Al at the interface of a Σ13 (431)[$\bar{1}$11] symmetric tilt bicrystal of fcc Cu, substituting for Cu, 3.07 solute atoms per nm² by r2SCAN -> shortest aluminum-copper distance 2.51 Å, Bader charge on the aluminum solute 1.49 e, change in grain boundary normal expansion with respect to the clean boundary 0.07 Å